{"formula": "reaction CHC* → CH* + C* on Al/Cu-terminated η2-CuAl(001) (axes b < c < a)", "xc": "optB88-vdW//rev-vdW-DF2", "remark": "not checked against measurements", "reaction energy at infinite separation of the adsorbed species [eV]": 0.17}
{"formula": "reaction dmap* → CH3CHCH2N(CH3)CH3* + O* on Al/Cu-terminated θ-CuAl2(101)", "case": "dmap: 1-dimethylamino-2-propoxide", "xc": "rev-vdW-DF2", "remark": "not checked against measurements", "reaction energy at infinite separation of the adsorbed species [eV]": -0.69}